Computed values

RPBE//rev-vdW-DF2 predicts that the reaction Ir(CH2CHCHCH2)(Cp)* → Ir(Cp)* + CH2CHCHCH2* on Ir(211) precovered with 1.6 (Cp) per nm² (1.82 nm² cell) (remark: the barrier may be too high, as the path starts above the reactants' lowest state) has an intrinsic activation energy of the surface step, from the adsorbed reactant of 0.91 eV, a TS energy vs. gas-phase reactant of -0.56 eV and a TS energy shift, covered minus clean surface, gas-referenced of 1.13 eV. r2SCAN+rVV10//rev-vdW-DF2 gives the reaction MoO2(acac)2* → MoO2(acac)* + acac* on Mo(110) precovered with 1.7 acac per nm² (1.75 nm² cell, acac: acetylacetonate) (remark: the same calculation in rev-vdW-DF2 missed its lab check on clean surfaces' barriers; the layer rearranges into a higher form than its reference, and a lower one may exist; the search may have missed a lower arrangement of the layer) an intrinsic activation energy of the surface step, from the adsorbed reactant of 1.26 eV, a TS energy vs. gas-phase reactant of -4.91 eV and a TS energy shift, covered minus clean surface, gas-referenced of 1.66 eV.